DFT results

When HfReTc (space group Imma, #74) is calculated with DFT (r2SCAN), the energy above competing phases is 39 meV/atom and the states at Fermi level is 1.01 per eV per atom.
We ran r2SCAN+rVV10 on YZn₁₀Al₂ (space group Immm, #71) and found that its net moment is 0.00 μB per atom.